Calculated properties

| crystal | system | functional | shortest S-Rh distance from the solute [Å] | Bader charge of the S solute [e] | Voronoi volume of the S solute [Å³] |
|---|---|---|---|---|---|
| S located at the Σ5 (001) twist grain boundary of fcc Rh | preferred segregation site, areal solute density 1/0.72 nm⁻² | r2SCAN meta-GGA | 2.23 | -0.32 | 14.0 |